* rhombohedral Al<sub>5</sub>P<sub>3</sub>AsSb (11-20) surface [R3m, No. 160], 6.0 Å thick film: r²SCAN+rVV10 (remark: doubtful: it includes the strain energy of another functional's geometry) E<sub>surf</sub> 0.99 J/m²
* Ga2TeSe4 [I4/m]: PBEsol+D3(BJ) C<sub>33</sub> 94.61 GPa, C<sub>44</sub> 21.70 GPa, ω<sub>max</sub>(Γ) of the simulation cell 282.2 cm⁻¹, polycrystalline Poisson's ratio ν (Hill average) 0.189, aggregate compressional wave velocity V<sub>P</sub> 3.442 km s⁻¹, transverse sound velocity v<sub>t</sub> of the polycrystalline aggregate 2.131 km s⁻¹
* tetragonal Ag<sub>3</sub>Cu [P4/nmm, No. 129], Cd<sub>Ag</sub> center (site 3 of 3), 1 out of 24: optPBE-vdW near-Fermi-level density of states (DOS, window half-width ≈ 0.4 eV) 0.292 states/eV per atom
* InSbS3 [C2/m]: rVV10 ΔE<sub>f</sub> -0.46 eV/atom
* sodalite-type Sr<sub>4</sub>Al<sub>6</sub>O<sub>12</sub>S, Ge<sub>Al</sub> center, 1 out of 12: r²SCAN lattice parameter a 9.296 Å, average nearest-neighbor distance at the 4-coordinate dopant site 1.771 Å, ΔV/V (per-atom volumes) 0.719 %
* tetragonal SrPdSn<sub>3</sub> [I4mm, No. 107], Ca<sub>Sr</sub> center, 1 out of 5: r²SCAN ΔE<sub>sub</sub> 0.54 eV
* hexagonal NbIr<sub>3</sub> (0001) surface [P6<sub>3</sub>/mmc, No. 194], 8.9 Å thick film: r²SCAN mean nearest-neighbour distance 2.673 Å, film thickness measured between the outermost atomic centers 6.567 Å, minimum interatomic distance 2.665 Å
* MgHgSe2 [I-42d], (110) surface, 8.5 Å film: HSE06 calculated bandgap 2.34 eV
* cubic MgSc<sub>2</sub>In [Fm-3m, No. 225], neutral Mg<sub>Sc</sub> center, 32-atom supercell, referenced to the pure elements: PET-MAD-S 1.6 (machine-learned potential) ΔE<sub>f</sub> 0.49 eV
* tetragonal IrCo<sub>4</sub>Al<sub>5</sub> (110) surface [P4/mmm, No. 123], 6.1 Å thick film: HSE06 near-Fermi-level density of states (DOS, window half-width ≈ 0.2 eV) 0.379 states/eV per atom
* Ag2CdSiSeTe3 [Cm], (010) surface, 17.5 Å film: PBEsol ionisation energy 5.16 eV
* monoclinic In<sub>3</sub>GaN<sub>2</sub>As<sub>2</sub> [Cm, No. 8]: N12 calculated gap between the highest occupied and lowest unoccupied levels 0.000 eV